DFT results

## NbCr (110) surface (Pm-3m), t_film = 6.5 Å
HSE06 results
theoretical band gap Eg: 0.00 eV

## astatine (Cmce), freestanding sheet, number of layers: 2
r2SCAN+D3(BJ) results
theoretical band gap Eg: 0.86 eV